1. ReTcO5Cl (#129): r2SCAN+rVV10 magnetic moment 0.0 μB/atom
2. Rb2PdBr5 (#123): HSEsol magnetic moment 0.0 μB/atom
3. TaON (#29): r2SCAN+rVV10 magnetic moment 0.0 μB/atom
4. Li2C2O4 (#2): r2SCAN magnetic moment 0.0 μB/atom
5. LuAu2Zn (R-3m): r2SCAN magnetic moment 0.0 μB/atom
6. HfMnCo2 (#225): r2SCAN magnetic moment 1.3 μB/atom
7. cubic Na3Sb (Fm-3m): r2SCAN+rVV10 magnetic moment 0.0 μB/atom
8. Ca2SiS4 (Ama2): r2SCAN magnetic moment 0.0 μB/atom
9. Zr4VSb3 (#63): PBE magnetic moment 0.0 μB/atom
10. Ta2O3Cl4 (#12): r2SCAN magnetic moment 0.0 μB/atom
11. In(OH)3 (Cc): PBEsol magnetic moment 0.0 μB/atom
12. GdFeB2 (#62): r2SCAN magnetic moment 1.5 μB/atom
13. TaNiP2 (#62): PBE magnetic moment 0.0 μB/atom
14. LiCu2P2 (#139): r2SCAN magnetic moment 0.0 μB/atom
15. BiSI (#156): r2SCAN+D4 magnetic moment 0.0 μB/atom
16. LiAlP2S6 (P312): r2SCAN+rVV10 magnetic moment 0.0 μB/atom
17. ordered In0.5Ga0.5F3 (#148): r2SCAN+U magnetic moment 0.0 μB/atom
18. NaPF6 (#206): r2SCAN0 magnetic moment 0.0 μB/atom
19. Sc2Au2In (#136): r2SCAN magnetic moment 0.0 μB/atom
20. Bi2Sb2Te3 (R-3m): r2SCAN+D4 magnetic moment 0.0 μB/atom
21. Pb2Mn2O5 (#62): r2SCAN+U magnetic moment 0.0 μB/atom
22. Ta4MoSb2 (#139): r2SCAN magnetic moment 0.0 μB/atom
23. WMo2BC (#63): r2SCAN magnetic moment 0.0 μB/atom
24. LaI3 (#63): PBEsol magnetic moment 0.0 μB/atom
25. ZrMn3N (#123): r2SCAN+rVV10 magnetic moment 0.6 μB/atom
26. Ca5Cu2N6 (#139): r2SCAN magnetic moment 0.3 μB/atom
27. TiTa4C5 (I4/m): r2SCAN+rVV10 magnetic moment 0.0 μB/atom
28. MnZrV2O8 (#82): r2SCAN+U (remark: the magnetic order is undecided) magnetic moment 0.0 μB/atom
29. Pb2Mg5Se7 (R-3m): r2SCAN magnetic moment 0.0 μB/atom
30. LiFeF4 (C2): PBE magnetic moment 0.3 μB/atom
31. Ta3OsB3 (#63): PBE magnetic moment 0.0 μB/atom
32. KNa3SiO4 (#2): r2SCAN magnetic moment 0.0 μB/atom